Crystal, Symmetry, Functional, Result
Sr2CuZn3Ge4, #115, DFT (r2SCAN), resistivity–mean free path product along the worst axis 33.0 ×10⁻¹⁶ Ω m²
Zr3Co4As4, #6, DFT (r2SCAN), resistivity–mean free path product along the worst axis 244 ×10⁻¹⁶ Ω m²
Mg3RhPt2, #123, DFT (r2SCAN), resistivity–mean free path product along the worst axis 19.1 ×10⁻¹⁶ Ω m²
AuSbTe2, #166, r²SCAN+rVV10, resistivity–mean free path product along the worst axis 13.9 ×10⁻¹⁶ Ω m²
RhPt3, #139, DFT (r2SCAN), resistivity–mean free path product along the worst axis 5.78 ×10⁻¹⁶ Ω m²; current spin polarization 3 %
Mg2Au5Al, Pbam, DFT (r2SCAN), resistivity–mean free path product along the worst axis 13.1 ×10⁻¹⁶ Ω m²
CoGaSn2Te, #123, DFT (r2SCAN), resistivity–mean free path product along the worst axis 93.2 ×10⁻¹⁶ Ω m²
Na4Mn3TaS8, #166, DFT (r2SCAN), resistivity–mean free path product along the worst axis 272 ×10⁻¹⁶ Ω m²; current spin polarization 21 %